Simulation summary

Within PET-OMat-S (machine-learned potential), HfCo4Ga3 intermetallic (I4/mmm) is found to have a lowest optical phonon at the zone centre (negative if imaginary) of 128.2 cm⁻¹.
lead monosulfide (PbS) (I4/mmm) was studied in rev-vdW-DF2, where its shear modulus (Hill average) equals 31.43 GPa, its Young's modulus (Hill average) equals 79.56 GPa and its Poisson's ratio (Hill average) equals 0.266. As measured, PbS (Fm-3m) has a shear modulus of 34.3 GPa (treated as isotropic solid) and a Poisson's ratio of 0.27 (polycrystal, PECS sintered). As measured, PbS (galena, Fm-3m) has a Young's modulus of 83.3 GPa.
Within revM06, rock-salt stannous selenide (Fm-3m) (ε_biax = +0.75% in the (111) plane) is found to have an energy relative to the unstrained cell of -0.119 meV/atom and a mean in-plane stress, positive in tension of 0.479 GPa.
Within TASK, La2Se2HF (P-6m2) is found to have a hole mass (harmonic mean over directions) of 1.064 m_e.